Simulation summary

[DFT-r2SCAN] TaIr₃Ga₂ [P4/mmm, #123]: average partial charge on tantalum by Bader partitioning = 1.38 e, average partial charge on iridium by Bader partitioning = -1.04 e, average partial charge on gallium by Bader partitioning = 0.87 e
[r2SCAN+U shifted to the HSE06 gap] Mn₃SnO₈ [P6₃mc, #186]: long-wavelength refractive index = 2.34, ion-clamped dielectric constant = 5.48, 589 nm refractive index = 2.46, birefringence in the long-wavelength limit = 0.175, Δn(589 nm) = 0.203, Abbe number = 14
[r2SCAN+U] ZnMnSnO₄ [P4₁22, #91]: Mn-projected spin moment magnitude from a calculation with spin-orbit coupling = 4.22 μ_B
[DFT-r2SCAN] Mn₂Au₈In [C2/m, #12]: magnetization M = 0.00 μB per atom